First-principles data

We ran rMS-RPBEl on AuCd-type MoPt (110) (4.6 Å slab) and found that its theoretical band gap is 0.00 eV. When a slab model of the (100) surface of W2Pt4Ni3 (film thickness ~8 Å, plane indexed on the ordered lattice, Pd replacing the outermost Ni atoms) is calculated with HSE06 hybrid DFT, the theoretical band gap is 0.00 eV. We ran DFT-LDA on Sc8Sn3GeSe4 in R-3m and found that its theoretical band gap is 0.00 eV. When the (010) surface of Cu2CdSiS3Se in Cm (3.9 Å film) is calculated with r2SCAN+D3(BJ)-ATM, the theoretical band gap is 1.89 eV. When K2VBr6 (110) in C2/m (11.7 Å slab) is calculated with HISS, the theoretical band gap is 2.49 eV. We ran HSE06 hybrid DFT on the (110) surface of Ba4Mg3Ag in P4/mmm (5.9 Å film) and found that its theoretical band gap is 0.00 eV. When Nb4N5 (100) in I4/m (10.2 Å slab) is calculated with HISS+SOC, the theoretical band gap is 0.00 eV. We ran DFT (PBEsol) on ZrTa5Mo6 (001) in Immm (20.4 Å slab) and found that its theoretical band gap is 0.00 eV. When a slab model of the (001) surface of Pd4Au5 (parent-cubic {100} orientation, thickness of about 12 Å, with replacement of the outermost gold by silver) is calculated with HSE06 hybrid DFT, the theoretical band gap is 0.00 eV. When Te2O3F2 in P-1 is calculated with TASK, the theoretical band gap is 4.74 eV. When Pb6S5Te (100) in C2/m (10.4 Å slab) is calculated with HSE06 hybrid DFT, the theoretical band gap is 1.33 eV. When Fe4PdNi7 in P-1 is calculated with WC, the theoretical band gap is 0.00 eV.